## Cu2SnS3 in Cm, +1% uniaxial strain along [100]
r²SCAN results
cell parameter a: 6.730 Å
lattice parameter b: 11.48 Å
c-axis lattice parameter: 6.644 Å
volumetric mass density: 4.703 g/cm3
mean NN distance: 2.307 Å
shortest S–neighbor distance in the first coordination shell: 2.247 Å
expt.: unstrained Cu2SnS3 (cubic, F-43m): density = 4.68 g/cm³ (experimental, not X-ray)